DFT results

With DSH, we obtain for Nb₂PbO₂F₈ [#2] a calculated minimum direct band gap of 7.838 eV. Calculations on Cd₇Se₃Te₄ [#160] (+1.2% shear deformation between [11̄00] and [0001]) with PBEsol (remark: doubtful: the gap is so narrow that the bands may be crossed or inverted) yield a calculated minimum direct band gap of 0.124 eV. With r2SCAN, we obtain for Tl₃SeO₄F [#140] (keeping the K₃SeO₄F lattice) a calculated minimum direct band gap of 3.091 eV. With HSE06+D3(BJ), we obtain for SO₃ (sulfur(VI) oxide) [#114] (under 1 GPa pressure) a calculated minimum direct band gap of 7.630 eV. Calculations on a 2D slab of ordered W₀.₅Mo₀.₅S₁.₅Te₀.₅ (under an in-plane biaxial strain of +1.6%) with LDA (VWN) yield a calculated minimum direct band gap of 1.299 eV. With evGW0@PBEsol, we obtain for Ga3Al2P4Sb [Imm2] (+4.5% biaxial strain in the (001) plane) a calculated minimum direct band gap of 1.162 eV. Calculations on Ca₂Zr₃O₈ (calcium zirconium oxide) [#12] with HSE06 yield a calculated minimum direct band gap of 5.548 eV. Calculations on ZrS₃ (zirconium trisulphide) [#11] with SCAN0 yield a calculated minimum direct band gap of 2.993 eV. When it is measured, the smallest direct gap is 2.57 eV (ZrSe3 type, single crystal, E perpendicular to b, optical absorption). With DD-r2SCANH, we obtain for CClF₃ (Freon 13) [#36] (under 4.5 GPa pressure) a calculated minimum direct band gap of 11.74 eV. Calculations on KO₃I [#11] with HSE06 yield a calculated minimum direct band gap of 4.168 eV. As measured, KO3I (P1) has an optical gap of 4.02 eV (single crystal, 298 K, optical absorption edge). Calculations on Cs₂UO₂Cl₄ (caesium uranyl chloride) [#12] with HSE06 yield a calculated minimum direct band gap of 4.263 eV. Calculations on B3 beryllium monosulfide (ε_biax = +1.5% in the (111) plane) with HSE06 yield a calculated minimum direct band gap of 6.633 eV, an orientationally averaged effective hole mass (harmonic average) of 0.461 m₀, a total energy per atom referenced to zero strain of 4.595 meV/atom and a mean in-plane normal stress in the tension-positive convention of 3.404 GPa. With PBE0, we obtain for GeI₃ [#148] (under 8 GPa pressure) a calculated minimum direct band gap of 3.084 eV. Calculations on MgTeMoO₆ [#18] (ε_biax = +2% in the (001) plane) with DD-r2SCANH yield a calculated minimum direct band gap of 5.009 eV. With HLE16, we obtain for Zr₂SnS₆ (zirconium tin sulfide) [#164] a calculated minimum direct band gap of 1.693 eV. Calculations on Pb₂CdSnSe₄ (lead cadmium tin selenide) [#166] with HSE06 yield a calculated minimum direct band gap of 0.595 eV and an orientationally averaged effective hole mass (harmonic average) of 0.247 m₀. Calculations on ordered HfSe₀.₅Te₀.₂₅S₁.₂₅ [#8] with GW (G0W0@r2SCAN) yield a calculated minimum direct band gap of 1.354 eV. With HSE06, we obtain for In3Ga2Sb5 [I-4m2] (+3% shear strain between [110] and [001]) a calculated minimum direct band gap of 0.205 eV. Calculations on Ba₂GaVO₆ (barium gallium vanadium oxide) [#225] (keeping the Ba₂GaNbO₆ lattice) with HSE06 yield a calculated minimum direct band gap of 2.848 eV. With rVV10, we obtain for C5H6N2O4 [P-1] (at 3 GPa) a calculated minimum direct band gap of 3.016 eV. With HSE06, we obtain for InGa2Al3P6 [R3] (on the lattice of InGa2Al3As6) a calculated minimum direct band gap of 1.989 eV. Calculations on ordered In₀.₆Ga₀.₄As [#5] with r2SCANh yield a calculated minimum direct band gap of 0.824 eV. With LDA, we obtain for SrS (strontium monosulfide) [#221] (under 1.5 GPa pressure) a calculated minimum direct band gap of 1.658 eV. When SrS (phase not stated) at ambient pressure is measured, the smallest direct gap is 4.83 eV (2 K, at X). With HSE06+D3, we obtain for C₆F₄I₂ [#14] ((001) biaxial strain, ε_∥ = +2%, ε_⊥ = 0) a calculated minimum direct band gap of 4.014 eV.